Computed values

HSE06 on r2SCAN geometries predicts that an O atom (bonded to 2 In and 1 Ga; 3.27 Å from the defect) at interstitial H (charge +1; as a hydroxyl; nearest metals Zn at 2.6 Å, Zn at 2.6 Å, Zn at 2.7 Å, In at 2.9 Å and Ga at 3.1 Å) in a-InGaZnO4 (cooling rate 270 K/ps) (remark: such values missed their lab check; a learned potential made the glass) has a quadrupole coupling C_Q of ¹⁷O of 4.34 MHz.